First-principles data

Compound	System	Method	Remark	¹⁷O quadrupolar coupling constant C_Q [MHz]	Quadrupolar asymmetry parameter η_Q
amorphous InGaZnO4 of low density (4.75 g/cm³)	O atom (bonded to 2 In and 1 Ga; 3.38 Å from the defect) at an O vacancy holding one H (charge +1; as H on metal; the missing O was bonded to 1 In, 1 Ga and 1 Zn; nearest metals Zn at 1.8 Å, Ga at 2.2 Å, In at 2.2 Å, Ga at 3.2 Å and Zn at 3.7 Å)	r2SCAN	such values missed their lab check; a learned potential made the glass	4.43	0.34